S1 Te2 Zr1 (P2_1/m, No. 11), (001) surface
functional: r2SCAN+D4
workfunction: 4.8 eV

Hf3 O1 Rh1 (Cmcm, No. 63), (010) surface
functional: PBEsol
workfunction: 3.7 eV

Fe8 Ni1 Pd3 (P4/mmm, No. 123), (113) surface
functional: r²SCAN
workfunction: 4.8 eV

Cu2 Nd14 P6 S7 (P6_3/mmc, No. 194), (10-10) surface
functional: r²SCAN
workfunction: 3.3 eV

Ti6NbN7 (R-3), (3-2-12) surface
functional: r²SCAN
workfunction: 2.8 eV

As1 Ir1 Li2 (F-43m, No. 216), (210) surface
functional: r²SCAN
workfunction: 3.1 eV

Ca1 Cu2 Si2 (I4/mmm, No. 139), (101) surface
functional: r²SCAN
workfunction: 2.7 eV

Be3 Ir2 (I4/mmm, No. 139), (001) surface
functional: PBEsol
workfunction: 4.0 eV

C3 Hf8 N2 (C2/m, No. 12), (110) surface
functional: r²SCAN
workfunction: 3.4 eV

Bi5 Nd3 Sc1 (P6_3/mcm, No. 193), (11-20) surface
functional: r2SCAN+rVV10
workfunction: 3.7 eV

Ni3Ge (P63/mmc), (0001) surface, no spin
functional: r²SCAN
workfunction: 5.0 eV

AgSb3 (R-3m), (10-14) surface
functional: r2SCAN+rVV10
workfunction: 4.3 eV

Ir6 Li1 Mn1 (Pmmm, No. 47), (041) surface
functional: r²SCAN
workfunction: 5.0 eV

Cu2 Si2 Y1 (I4/mmm, No. 139), (102) surface
functional: PBEsol
workfunction: 3.7 eV

NiBe3 (Pm-3m), (110) surface, no spin
functional: r²SCAN
workfunction: 4.8 eV

MgTiB4 (Pmmm), (011) surface
functional: r²SCAN
workfunction: 3.6 eV